According to r2SCAN meta-GGA, LaPt3Ga2 (P6/mmm) has a mean Bader basin volume (La) of 21.0 Å³, a mean Bader basin volume (Pt) of 21.4 Å³ and a mean Bader basin volume (Ga) of 12.3 Å³.